Simulation summary

[DD-RSH-CAM] rhombohedral barium titanate, Au_Ti: nearest-neighbour distance dNN of Au (neighbour: O), charge +1 = 1.98 Å, displacement of Au from the lattice site in charge state +1 = 0.20 Å, nearest-neighbour distance dNN of Au (neighbour: O), charge -1 = 1.99 Å, displacement of Au from the lattice site in charge state -1 = 0.17 Å, nearest-neighbour distance dNN of Au (neighbour: O), charge -2 = 2.16 Å, displacement of Au from the lattice site in charge state -2 = 0.13 Å
[r2SCAN molecular dynamics] dimerized Si0.5Ge0.5(100) (2×1) with one H adsorbed on every dimer atom, recoil ejection of SiH from the surface, outward-normal kick to the whole SiH group, 2 Si-Si and 1 Si-Ge bonds to the surface, Si 1.54 Å below the highest atom, 1.22 nm² cell, 0 K (remark: not checked against measurements): outward translational energy of desorbed SiH (estimated, 9.431 eV recoil) = 0.69 eV, outward translational energy of desorbed SiH (estimated, 10.02 eV recoil) = 1.74 eV
[ωB97X-D3(BJ)] the gas-phase oxidative addition CuCp + CH3CH2I → Cu(C2H5)CpI (remark: a species has a lower, rearranged form): net atomic charge of Cu in the product from Hirshfeld population analysis = 0.47 e
[DFT (r2SCAN)] Si-site Co substitution at the coincidence interface joining tetragonal WSi2(110) to Si-terminated 3C-SiC(111), solute at the most open of the Si sites, 0.71 nm² of interface per solute, matching 4:9 surface unit cells, rotated 0.2°, SiC at -1.7% and -2.5% strain (remark: not checked against measurements; an idealized interface, with no sites tried inside the SiC; may not be fully relaxed): impurity segregation energy with respect to a substitutional lattice site in bulk WSi2 (negative if bound) = -1.19 eV
[r2SCAN+rVV10] a (001) superlattice of perovskite BaTiO3 and CaTiO3, 1 and 1 cation planes in turn, stress-free, space group Pmm2, pseudocubic axes a ≤ b (remark: not checked against measurements): mean polar off-centring of titanium along the a axis = 0.000 Å, mean polar off-centring of titanium along the b axis = 0.205 Å, average polar displacement of Ti along c = 0.000 Å
[HSE06 (partly with r2SCAN force constants) + T-matrix and Boltzmann transport] beta-silicon nitride, P_N, 6h N site, charge -2, P relaxed off-centre, no free-carrier scattering, direction-averaged (remark: the same calculation in r2SCAN missed its lab check on dopants that give free carriers; the defect's scattering is probably a little low; this method makes the pure crystal's conductivity far too high; a defect's relative effect may be much too large): critical defect concentration for a 10% drop in κL at room temperature = 3.6e+18 cm⁻³, critical defect concentration for a 50% drop in κL at room temperature = 5.2e+19 cm⁻³
[ωB97M-V//ωB97X-D3(BJ)] gas-phase dissociation RhCp(CO)(thf) → RhCp(CO) + THF, thf: tetrahydrofuran (remark: not checked against measurements; a ground state's spin is unsure): bond dissociation energy at 0 K = 0.98 eV
[RPBE] titanium nitride (TiN) in Fm-3m, no. 225, relaxed [111] tensile loading at a fixed hydrostatic pressure of 8 GPa, with the pressurized crystal as the stress and strain reference (remark: past the first instability in r2SCAN): true stress in tension at 17.5% strain = 65.1 GPa
[HSE06 on r2SCAN geometries] boron arsenide (BAs) in F-43m, no. 216, P on B's site at the B core of the 90° Shockley partial, Burgers vector 1/6⟨112⟩, line along ⟨110⟩, glide plane (111), core structure: glide set, with the double-period reconstruction, one defect per 13.5 Å of line (remark: the same calculation in r2SCAN missed its lab check in Si; includes the potential of a charged line, which depends on the cell): segregation energy to the dislocation for charge state +2, sign chosen so that positive means attraction = 2.44 eV
[RPBE] W substituting for Sc at the coincidence interface of Al3Sc(111) with N-terminated WC-type TaN(0001), one solute per 0.87 nm² of interface, lattice-matched at 1:4 surface cells with a 0° twist, mismatch strain of -1.6% and -1.6% taken up by TaN (remark: not checked against measurements; an idealized interface, with no sites tried inside the TaN): energy change on moving the solute from a substitutional site in bulk Al3Sc to the most stable segregation site = -0.37 eV
[HSE06 on r2SCAN geometries] amorphous Ga-Zn oxide (Ga:Zn = 1:2), O atom (bonded to 1 Ga and 2 Zn; 2.96 Å from the defect) at interstitial H (charge -1; as H on metal; nearest metals Zn at 1.6 Å, Zn at 1.7 Å, Ga at 2.7 Å, Zn at 3.0 Å and Ga at 3.5 Å) (remark: such values missed their lab check; a learned potential made the glass; usually not the lowest form at this charge; includes a lasting rearrangement of the glass): ¹⁷O NMR quadrupolar coupling parameter C_Q = 5.01 MHz
[HSE06 ΔSCF] SiO2 on the polar planes of SiC (4H polytype), Si atom (bonded to 3 C at 1.84 to 1.85 Å; 2.2 Å from the defect's centre; 1.2 Å into the 4H-SiC from the interface at the Si face (0001) of 4H-SiC) at an O vacancy with added F (charge 0; spin moment 1 μB; 1.0 Å into the amorphous SiO2 from the interface at the Si face (0001) of 4H-SiC) in a stack (remark: atoms' shifts narrowly missed their lab check; one small model of the interface; the mean of any spin-split line; the frozen core made Si's shifts 12% too large in test molecules): Si 2p BE shift vs. the same atom without the defect = -0.73 eV
[r2SCAN+rVV10] MgF2(110), ligand transfer F* + AlCl(CH3)2 → Cl* + AlF(CH3)2, which hands Cl to a top Mg atom (originally bonded to 5 F), 1.58 nm² cell (remark: not checked against measurements; the ligand ends on another atom): energy change from the most tightly bound state found to the separated products = 2.29 eV
[hybrid DFT (HSE06)] MgO in Fm-3m, Na on Mg's site next to Ti on Mg's site, charge 0, spin 1/2, about Cs symmetry, nucleus: Ti with 6 O at 1.98 to 2.12 Å, part of the defect and with the most spin: spin-up minus spin-down electron count in the atom's Voronoi cell = 0.889 electrons, spin-up minus spin-down s occupation in the atom's PAW sphere = 0.006 electrons, site-projected net spin of p character (PAW sphere) = 0.007 electrons, d-orbital spin population in the atom's PAW sphere = 0.862 electrons
[HSE06 ΔSCF on r2SCAN geometries] indium gallium oxide (amorphous, 1 In per 5 Ga), O atom (neighbours Ga at 1.93 Å (which has 5 O), In at 2.02 Å (4 O), In at 2.11 Å (5 O); 3.42 Å from the defect) at interstitial H (charge -1; as H on metal; nearest metals In at 1.8 Å, In at 2.0 Å, Ga at 2.8 Å, Ga at 2.8 Å and In at 3.2 Å) (remark: not checked against measurements; a learned potential made the glass; usually not the lowest form at this charge; includes a lasting rearrangement of the glass; without the cell's charged background, about 0.2 eV higher per unit of positive charge): O 1s core-level binding energy shift relative to the O average in the defect-free film = -0.58 eV
[transition-state theory with Eckart tunneling on ωB97M-V//ωB97X-D3(BJ)] gas-phase abstraction reaction of AlCl3 with GeH3 to give AlCl2 and GeH3Cl: log10(k∞/cm³ molecule⁻¹ s⁻¹) at 100 °C = -24.8, log10(k∞/cm³ molecule⁻¹ s⁻¹) at 200 °C = -22.2, log10(k∞/cm³ molecule⁻¹ s⁻¹) at 300 °C = -20.5, log10(k∞/cm³ molecule⁻¹ s⁻¹) at 400 °C = -19.2
[transition-state theory on RPBE with r2SCAN+rVV10's prefactor] single manganese adatom at an A-type step, with its square microfacet, on Au(111) (remark: the same calculation in r2SCAN+rVV10 missed its lab check on barriers): terrace hopping rate per path at 25 °C = 3.2e+10 s⁻¹, terrace hopping rate per path at 100 °C = 7e+10 s⁻¹
[PBEsol on HSE06 geometries] zinc oxide (ZnO), Li_Zn–Vac_Zn center, charge -1, spin 1, about C1 symmetry, nucleus: Zn with 4 O at 1.95 to 1.97 Å, 1.97 Å from the atom with the most spin, the higher in isotropic coupling's size of 2 such: ⁶⁷Zn electric quadrupole coupling e²qQ/h = 10.5 MHz, spin-up minus spin-down electron count in the atom's Voronoi cell = 0.017 electrons
[PBEsol with a finer k-mesh on r2SCAN+rVV10 geometries] MFM capacitor at V = 0 (film: Pca21 HfO2 (001), both electrodes: W (110)), 8 cation planes thick, bcc W strained to fit the film, abrupt single-domain model, polarization counted from cubic fluorite, polarized from bottom to top, with one O moved from the film's outermost layer into the electrode at the bottom interface, one per 79 Å², neutral cell (remark: the same calculation in r2SCAN+rVV10 missed its lab check): net energy of relocating that O atom into the electrode = 3.27 eV
[hybrid DFT (HSE06)] amorphous ZrO2 on amorphous SiO2, O atom (bonded to 1 H at 0.97 Å and 3 Zr at 2.16 to 2.37 Å; bonded to the added H; 4.5 Å into the amorphous ZrO2 from the interface) at interstitial H (charge +1; 4.6 Å into the amorphous ZrO2 from the interface) in a stack (remark: one small model of the interface): ground-state IAO charge of O = -0.75 e
[optB86b-vdW] H-MoTe2 monolayer on a polar monolayer of CuInP2S6, √3×√3 on 1×1 cells, rotated by 30°, the polar layer strained to fit, the polar layer's dipole towards H-MoTe2, which lies on its side with the Cu (remark: not checked against measurements; sensitive to the choice of valence shells): interlayer binding energy per unit area = 23.97 meV/Å^2, interlayer distance between facing atomic planes = 3.290 Å
[HSE06 ΔSCF] m-HfO2(001) on a-SiO2, Hf atom (bonded to 6 O at 1.90 to 2.79 Å; 2.4 Å from the defect's centre; 0.9 Å into the monoclinic HfO2 from the interface) at an O vacancy (charge +2; 2.5 Å into the monoclinic HfO2 from the interface) in a stack (remark: atoms' shifts narrowly missed their lab check; one small model of the interface; the frozen core made Hf's shifts 21% too large in test molecules): Hf 4f BE shift vs. the same atom without the defect = 0.85 eV
[PBEsol ΔSCF on r2SCAN+rVV10 geometries] bare RuAl (110) substrate, F atom (bonded to C; one of 6 alike) of intact adsorbed hexafluoroacetylacetone (enol), θ = 1.00 nm⁻² (remark: not checked against measurements): core-level F 1s binding-energy shift (relative to F bonded to C in gaseous Hhfac, a mean over 6 such atoms, after adding the adsorbate-free surface's work function) = -2.24 eV
[PBE0-D3(BJ)/SMD//B3LYP-D4 with no outer waters and a literature proton hydration energy] single-electron reduction of the [WOF4(H2O)]⁻ anion to the [WF4(OH)2]²⁻ dianion in aqueous solution (remark: the same calculation in ωB97M-V/SMD missed its lab check; the method's mean absolute error on like measurements is 0.38 V): E° vs SHE = -1.44 V
[RPBE ΔSCF on r2SCAN+rVV10 geometries] adsorbate-free Co(0001), Zr atom (bonded to 4 Cl, and to 3 Co of the surface) of intact adsorbed ZrCl4, θ = 1.19 nm⁻² (remark: not checked against measurements; about the mean of a spin-split line; less sure for a transition metal in a compound): XPS chemical shift of Zr 3d5/2 vs. Zr bonded to 4 Cl in ZrCl4(g) (adsorbate-free surface work function added) = -4.10 eV
[DD-r2SCAN] 4H-silicon carbide in P63mc, no. 186, Cl_C–Vac_Si center, hk configuration, C(h) and Si(k) sites, total magnetic moment 2 μ_B for q = +1 and 1 μ_B for q = 0 (remark: the spin is unsure; such values missed their lab check): spectral width of the emission at T = 0 K (e⁻ capture, initial q = +1) = 0.34 eV, PL FWHM (0 K, hole capture, initial charge 0) = 0.36 eV
[RPBE//r2SCAN+rVV10] alpha-PdCl2(110), reaction Pd* + Cl* + HBr(g) → PdBr* + HCl(g) at a top Pd atom (originally bonded to 4 Cl), 1.55 nm^2 surface supercell (remark: not checked against measurements): reaction energy of ligand uptake = -0.24 eV
[optB88-vdW//rev-vdW-DF2] CH2CH adsorbed on Al-terminated D023-ZrAl3(110) (remark: the same calculation in rev-vdW-DF2 missed its lab check): formation energy ΔEf with respect to gaseous CH4 and H2 = 1.83 eV
[r2SCAN+rVV10] fluorosilicate glass (SiOF) with 7 atomic percent fluorine (model composition Si36F8O68), reaction Si-F + H2S → Si-SH + HF of one molecule with one Si-F bond, lowest-lying among such bonds considered (remark: barely checked against measurements; the glass is a bond-switching model; probably about 0.2 eV too low, to judge by coupled cluster on molecules): energy of the activated complex relative to the free gas and the bare glass = 1.46 eV
[PBEsol ΔSCF on r2SCAN+rVV10 geometries] bare Rh(111), surface Rh atom (bonded to 9 Rh, and to Zn of the adsorbate; level with the adsorbate-free surface's top heavy atom; one of 3 alike) beside the adsorbed product of the step ZnEt* → Zn* + Et* (earlier: ZnEt2 dissociates at its bond to Et), coverage 1.01 per nm² (remark: its lab check passed, but had no case like this; the product may have lower forms): Rh 3d5/2 core-level binding energy (CLBE, Fermi-level reference, aligned to one measured peak) = 306.76 eV, ΔEB(Rh 3d5/2) relative to the substrate line = -0.46 eV
[transition-state theory with Eckart tunneling on PBE0-D3(BJ)//ωB97X-D3(BJ)] gas-phase protolysis Pt(CH3)2(cod) + CH3CH2OH → Pt(CH3CH2O)(CH3)(cod) + CH4, cod: 1,5-cyclooctadiene (remark: the same calculation in ωB97M-V missed its lab check on rates): log10(k∞/cm³ molecule⁻¹ s⁻¹) at 100 °C = -31.4, log10(k∞/cm³ molecule⁻¹ s⁻¹) at 200 °C = -28.3, log10(k∞/cm³ molecule⁻¹ s⁻¹) at 300 °C = -26.1, log10(k∞/cm³ molecule⁻¹ s⁻¹) at 400 °C = -24.5
[r2SCAN+rVV10] (10-10) surface of AlN with one OH bonded to each outermost aluminum atom and one H to each outermost nitrogen atom, etch step *Al + *OH + HF(g) + NH3(g) → *Al-F + H2O(g) + NH3(g) (HF turning OH into H2O, with NH3 as the proton's relay), supercell cross-section 0.93 nm² (remark: the saddle covers only a later part of the step; the surface is metastable, as it has a lower form; charges from the smooth valence density): Bader charge of the reacting Al atom at the transition state = 2.44 e, Bader charge of the reacting O atom at the transition state = -1.49 e, Bader charge of the reacting F atom at the transition state = -0.83 e, Bader charge of the reacting N atom at the transition state = -1.34 e